Simulation summary

Task: estimate the DFT-HSE06 result for the (001) face of NiZnAs [#129] (11.0 Å film) (remark: doubtful: it includes the strain energy of another functional's geometry).
Answer: surface energy 1.00 J/m2

Q: What does DFT-r2SCAN give for the (100) face of Nb₆PtGa [#139] (4.8 Å film)?
A: The density of states within about 0.2 eV of the Fermi level is 1.030 states/eV per atom.